Computed values

bismuth(III) bromide (space group P21/c); HSE06 hybrid DFT; calculated minimum direct band gap: 3.43 eV